We ran DFT-r2SCAN on CuS (space group P6$_{3}$mc) and found that its mass per unit volume is 4.611 g cm⁻³, its average nearest-neighbor distance is 2.231 Å, its a-axis length is 3.580 Å, its unit cell dimension c is 6.204 Å and its minimum distance from Cu to any other atom is 2.231 Å. As measured, CuS (hexagonal, P63/mmc) has a density of 4.6 g/cm³ (298 K).
We ran DFT-r2SCAN on Pt$_{2}$PdRh$_{21}$ (space group Immm) and found that its mass per unit volume is 13.24 g cm⁻³, its average nearest-neighbor distance is 2.694 Å, its a-axis length is 5.396 Å, its cell length b is 7.630 Å, its unit cell dimension c is 16.19 Å and its ⟨d⟩ from the Pd site to its 12 NNs is 2.700 Å.
When C6H10Cl4N4Ni (space group P-1) is calculated with r²SCAN+D3(BJ), the mass per unit volume is 1.890 g cm⁻³, the average nearest-neighbor distance is 1.271 Å, the a-axis length is 6.793 Å, the cell length b is 7.024 Å, the unit cell dimension c is 7.059 Å and the ⟨d⟩ from the Ni site to its 4 NNs is 2.187 Å.
When Ga$_{2}$Ba$_{2}$O$_{5}$ (space group Imma) is calculated with DFT-r2SCAN, the mass per unit volume is 6.294 g cm⁻³, the average nearest-neighbor distance is 2.085 Å, the a-axis length is 5.778 Å, the cell length b is 15.36 Å, the unit cell dimension c is 5.877 Å and the mean distance between the Ga site and its first-shell neighbors is 1.992 Å.
We ran DFT-r2SCAN on Y5S6 (space group C2/m) and found that its mass per unit volume is 4.212 g cm⁻³, its average nearest-neighbor distance is 2.743 Å, its a-axis length is 6.760 Å, its cell length b is 11.70 Å, its unit cell dimension c is 6.737 Å and its conventional unit cell angle β is 109.5 °.
We ran DFT-r2SCAN on BaCa3Au6Cu2 (space group R3m) and found that its mass per unit volume is 10.27 g cm⁻³, its average nearest-neighbor distance is 2.834 Å, its a-axis length is 5.839 Å, its unit cell dimension c is 25.74 Å and its ⟨d⟩ from the Au site to its 12 NNs is 3.068 Å.
When Co$_{3}$Ir (space group Imm2) is calculated with DFT-PBEsol, the mass per unit volume is 13.38 g cm⁻³, the average nearest-neighbor distance is 2.495 Å, the a-axis length is 2.573 Å, the cell length b is 8.128 Å, the unit cell dimension c is 4.381 Å and the ⟨d⟩ from the Ir site to its 12 NNs is 2.533 Å.
We ran DFT-PBEsol on MoCo3 (space group Pmmn) and found that its mass per unit volume is 10.18 g cm⁻³, its average nearest-neighbor distance is 2.470 Å, its a-axis length is 4.022 Å, its cell length b is 5.040 Å, its unit cell dimension c is 4.391 Å and its ⟨d⟩ from the Co site to its 12 NNs is 2.504 Å.
We ran DFT-PBEsol on SmLa2O4Cl (space group P4/mmm) and found that its mass per unit volume is 6.042 g cm⁻³, its average nearest-neighbor distance is 2.438 Å, its a-axis length is 3.986 Å, its unit cell dimension c is 9.128 Å and its ⟨d⟩ from the La site to its 4 NNs is 2.259 Å.
We ran DFT-PBEsol on Sn$_{2}$InAu$_{9}$ (space group P4/mmm) and found that its mass per unit volume is 15.96 g cm⁻³, its average nearest-neighbor distance is 2.947 Å, its a-axis length is 4.182 Å, its unit cell dimension c is 12.63 Å and its ⟨d⟩ from the Au site to its 12 NNs is 2.964 Å.
We ran DFT-r2SCAN on Zn$_{3}$Pb$_{3}$Se$_{4}$Te$_{2}$ (space group P3m1) and found that its mass per unit volume is 5.953 g cm⁻³, its average nearest-neighbor distance is 2.661 Å, its a-axis length is 4.262 Å, its unit cell dimension c is 24.63 Å and its ⟨d⟩ from the Pb site to its 4 NNs is 3.006 Å.
We ran DFT-r2SCAN on ordered Ta$_{0.5}$Nb$_{0.5}$VO$_{3}$ (space group R3) (spins alternating (0001) planes) and found that its mass per unit volume is 7.005 g cm⁻³ and its average nearest-neighbor distance is 2.030 Å.
When Fe$_{3}$Cr (space group R$\bar{3}$m) is calculated with DFT-PBEsol, the mass per unit volume is 8.411 g cm⁻³, the average nearest-neighbor distance is 2.412 Å, the a-axis length is 7.889 Å, the unit cell dimension c is 2.412 Å and the ⟨d⟩ from the Cr site to its 8 NNs is 2.414 Å.
We ran DFT-HSE06 on Al5N3PAs (space group C222) and found that its mass per unit volume is 3.357 g cm⁻³, its average nearest-neighbor distance is 2.061 Å, its a-axis length is 4.908 Å, its cell length b is 23.23 Å and its unit cell dimension c is 4.907 Å.
When Li2ZnSiSe2Te2 (space group C2) is calculated with DFT-PBEsol, the mass per unit volume is 4.328 g cm⁻³, the average nearest-neighbor distance is 2.429 Å, the a-axis length is 13.40 Å, the cell length b is 5.733 Å, the unit cell dimension c is 5.656 Å and the conventional unit cell angle β is 113.2 °.
We ran DFT-r2SCAN on PbHf$_{2}$ (space group I4/mcm) and found that its mass per unit volume is 13.64 g cm⁻³, its average nearest-neighbor distance is 2.880 Å, its a-axis length is 6.919 Å, its unit cell dimension c is 5.740 Å and its ⟨d⟩ from the Pb site to its 10 NNs is 2.981 Å.